formula	space group	system	method	remark	E_vac − E_F [eV]
tetragonal ScSbSe (1 1 0)	P4/nmm	10.7 Å film	HSE06	doubtful	3.57
MgZnIn	-	slab cut parallel to the (11-20) plane, about 9 Å thick, with Sn for the outermost In	PBEsol	-	4.22
orthorhombic Mo2RhNi (1 1 0)	Pmmm	4.4 Å film	vdW-DF-cx	-	4.72
hexagonal ScAgGa (11-20)	P6_3/mmc	6.7 Å film	r²SCAN+rVV10	-	4.46
orthorhombic Y2PdGe (0 1 0)	Amm2	5.8 Å film	PBEsol	-	3.64
tetragonal MoRu3Al2 (1 1 0)	P4/mmm	6.3 Å film	HSEsol	-	5.00
tetragonal BaMg3La2 (1 1 0)	P4/mmm	11.3 Å film	HSE06	-	2.82
tetragonal YMnFeGe2 (1 0 0)	I-4m2	7.8 Å film	MS-B86bl	-	3.86
orthorhombic Au4CuGa (0 1 0)	Cmmm	16.3 Å film	vdW-DF-C09	-	4.87
monoclinic Ta2MoGe2Si4 (0 0 1)	C2	6.6 Å film	HSE06	-	4.11
trigonal Mg6RhAg2 (0001)	P-3m1	8.7 Å film	r2SCAN	-	3.03
monoclinic Y3CoTe (1 1 0)	P2_1/m	3.5 Å film	PBEsol	-	2.80
monoclinic Ca2Pd2Bi (1 0 0)	C2/c	19.4 Å film	PBEsol	-	2.96
rhombohedral Co3Ge2 (10-11)	R-3m	12.5 Å film	PBEsol	-	4.57
tetragonal TiNb (1 1 0)	P4/mmm	7.2 Å film	SOGGA	-	4.79
orthorhombic IrCuB (1 0 0)	Fdd2	8.6 Å film	PBEsol	-	5.10
monoclinic Hf2TaSe3Te3	Cm	2D slab, 2 layers	TM	-	4.72
rhombohedral SrPd2In (11-20)	R-3m	11.5 Å film	PBEsol	-	3.74
tetragonal ordered Sc0.2In0.8N (1 0 0)	I4/m	7.3 Å film	PBEsol	doubtful: the cells may differ in a second way, such as a distortion that only some of them made, so their differences needn't come from the stated change	4.46
LaPtAlSi2	I4mm	(100) surface, 13.0 Å film	rev-vdW-DF2	-	4.05
tetragonal Nb5Mo3 (1 1 0)	P4/mmm	11.3 Å film	HSE06	-	4.58
LaNbPO	P4/nmm	(100) surface, 6.0 Å film	HSE06	-	3.24
monoclinic NbMoSe4	C2/m	2D slab, 3 layers	HSE06+D3(BJ)	-	5.74
cubic BaPtGe (0 0 1)	P2_13	10.1 Å film	PBEsol	-	3.05
rhombohedral Cu6Zn (10-11)	R-3	12.7 Å film	r²SCAN+D3(BJ)	-	4.33
rhombohedral La4AgZn2Al (10-10)	R-3m	6.1 Å film	HSE06	-	3.02
Zr5NO2	-	slab cut parallel to the (110) plane, about 10 Å thick (on the ordered crystal's own axes), with S for the outermost O	HSE06	-	3.26
cubic MgRuNiAl (1 1 0)	F-43m	4.2 Å film	MVS	-	3.98
V2AlN	R-3m	(11-20) surface, 8.6 Å film	r2SCAN	-	3.90
MoIr5	C2/m	(010) surface, 5.8 Å film	HSE12+SOC	-	5.13
VRu	-	(110) film, about 13 Å thick, with Cu for the outermost Ru	PBEsol	-	4.49
orthorhombic TiRh (0 0 1)	Cmcm	8.5 Å film	r2SCAN	-	4.43